| Formula | Space group | Case | Theory | Result |
|---|---|---|---|---|
| potassium titanium oxide (K$_2$Ti$_4$O$_9$) | C2/m, #12 | at 12 GPa | HSE06 | maximum first-shell Ti–neighbour separation r$_{max}$ 2.199 Å; dilatation ΔV/V -11.88 % |
| intermetallic Ti$_3$Rh$_2$Cu$_2$Al | Pmm2, #25 | +1.6% biaxial strain parallel to (001) | r2SCAN | maximum first-shell Ti–neighbour separation r$_{max}$ 3.146 Å; ε$_{zz}$ (z normal to the (001) plane) -2.352 % |
| intermetallic TiAl$_2$ | Pmmn, #59 | +1.5% biaxial strain parallel to (001) | r2SCAN | maximum first-shell Ti–neighbour separation r$_{max}$ 3.130 Å; ε$_{zz}$ (z normal to the (001) plane) -0.774 % |
| intermetallic TiRuAl | Amm2, #38 | uniaxial [001] strain of +1.5% | r2SCAN | maximum first-shell Ti–neighbour separation r$_{max}$ 3.148 Å; average lateral strain -0.474 % |
| TiMo3Se6Te2 | Imm2 | +2.25% biaxial strain in the (010) plane | r²SCAN+D3(BJ) | maximum first-shell Ti–neighbour separation r$_{max}$ 2.611 Å; ε$_{zz}$ (z normal to the (010) plane) -1.559 % |
| zirconium titanium sulfide (ZrTiS$_4$) | P2/m, #10 | +3% biaxial strain parallel to (100) | HSE06+D3 | maximum first-shell Ti–neighbour separation r$_{max}$ 2.462 Å; ε$_{zz}$ (z normal to the (100) plane) -1.098 % |
| intermetallic Ti$_4$PtNiAl$_6$ | Imm2, #44 | +1% biaxial strain parallel to (001) | r2SCAN | maximum first-shell Ti–neighbour separation r$_{max}$ 2.944 Å; ε$_{zz}$ (z normal to the (001) plane) -0.872 % |
| TiSnS$_2$Se$_2$ | C2/m, #12 | +0.8% biaxial strain parallel to (100) | r²SCAN+rVV10 | maximum first-shell Ti–neighbour separation r$_{max}$ 2.574 Å; ε$_{zz}$ (z normal to the (100) plane) -1.019 % |
| intermetallic HfTi$_2$Zn$_2$Al$_2$ | C2/m, #12 | +1.5% biaxial strain parallel to (001) | r2SCAN | maximum first-shell Ti–neighbour separation r$_{max}$ 2.966 Å; ε$_{zz}$ (z normal to the (001) plane) -0.990 % |
| hafnium titanium oxide (HfTi$_7$O$_{16}$) | P1, #1 | uniaxial [001] strain of +2% | r2SCAN | maximum first-shell Ti–neighbour separation r$_{max}$ 2.116 Å; average lateral strain -0.744 % |
| Ti$_2$CrCN$_2$ | Fmm2, #42 | at 12 GPa | r2SCAN | maximum first-shell Ti–neighbour separation r$_{max}$ 2.149 Å; dilatation ΔV/V -3.911 % |
| lead titanium oxide (PbTi$_3$O$_7$) | P2$_1$/m, #11 | uniaxial [010] strain of -3% | r2SCAN | maximum first-shell Ti–neighbour separation r$_{max}$ 2.307 Å; average lateral strain 1.224 % |